First-principles data

Mn4AlB4 (Immm) by DFT-r2SCAN -> B_0 156 GPa
Mg3V2O8 (Cmce) by HSEsol -> calculated minimum vertical gap between the valence and conduction bands 5.15 eV, ρ 3.60 g/cm³, ΔE vs. competing phases -25 meV atom⁻¹; vs measured: optical gap 3.85 eV (fundamental absorption boundary, optical absorption), density 3.473 g/cm³ (orthorhombic, calculated crystallographic density)
SrIn2S4 (strontium indium sulfide) (Fddd), cadmium at the indium position by the study of a defect (r2SCAN+rVV10, along one configuration coordinate) -> acceptor-related photoluminescence bandwidth (room temperature) 0.42 eV, Huang-Rhys factor of the defect 26.0
NiRuP (F-43m) by DFT-r2SCAN -> modulus of rigidity (G) 100 GPa, Young's modulus E 265 GPa
NaSr3LaTi5O15 (I-42m) by DFT-r2SCAN -> net spin moment 0.00 μB/atom
Ac3AsSe3 (R3c), (01-12) surface plane by DFT-r2SCAN -> surface energy σ 0.77 J m-2
PdBi (P6_3/mmc), (11-20) surface plane by r2SCAN+rVV10 -> work function φ 4.44 eV
Sr3AsI3 (I4_132), rubidium at the strontium position by the study of a defect (r2SCAN, against HSE06's band edges, with one trapped carrier's self-interaction removed) -> mid-gap defect formation energy in the most favourable chemical-potential limit 1.10 eV
Sr23SiO24 (Cm) by DFT-r2SCAN -> atomic volume 17.2 Å3/atom
NdPa2O6 (P-3m1), neutral oxygen vacancy defect, μ_O at the O-rich limit by DFT-r2SCAN -> defect formation energy 6.14 eV
Hf2Sn (Pnma), (011) surface by DFT-r2SCAN -> surface energy σ 1.59 J m-2
Fe2Sn (R-3m) by DFT-r2SCAN -> ρ 8.22 g/cm³, ΔE vs. competing phases 71 meV atom⁻¹, cohesive energy 4.13 eV per atom, total density of states (TDOS) at E_F 0.36 per eV per atom
MgCr2O4 (Fd-3m), (100) surface by RPBE -> oxygen adsorption energy calculated with the RPBE functional 0.73 eV, DFT-RPBE CO adsorption energy -0.47 eV, E_ads(O) − E_ads(CO) (RPBE) 1.20 eV
Y3SbO6 (I2_13), calcium at the yttrium position by r2SCAN, against HSE06's band edges -> donor ionisation energy (E_C − E_D) 2.00 eV, acceptor transition level relative to the valence band maximum 1.52 eV, energy separation between the deepest defect level and the nearest band edge 1.52 eV
CdZnBe3S5 (P1) by r2SCAN+rVV10 -> ΔE_f -1.06 eV per atom
NaIn7Sb7 (P-3m1) by r2SCAN+rVV10 -> atomic volume 34.0 Å3/atom
Gd3MgHO5 (Cmc2_1), (131) surface plane by DFT-r2SCAN (remark: may be polar) -> surface energy σ 1.28 J m-2
Y4Hf6Ga2N5 (C2/m), (203) surface by DFT-PBEsol -> work function φ 3.23 eV
LaHfTaO6 (Pmc2_1) by DFT-r2SCAN -> ρ 8.19 g/cm³, cohesive energy 7.53 eV per atom
SnSi2S6 (Fdd2) by r2SCAN+rVV10 -> calculated electronic band gap 2.65 eV
Mg2ZnN2 (I4/mmm), (101) surface plane by DFT-r2SCAN -> r2SCAN E_ads(CH4, molecular) -0.13 eV
Mg5Zn3O8 (I4/mmm) by DFT-r2SCAN -> atomic volume 9.5 Å3/atom
LiSr15(O2)16 (Cm) by r2SCAN0 -> ρ 4.63 g/cm³, ΔE vs. competing phases 27 meV atom⁻¹
YGaF6 (R-3) by DFT-HSE06 -> calculated minimum vertical gap between the valence and conduction bands 9.23 eV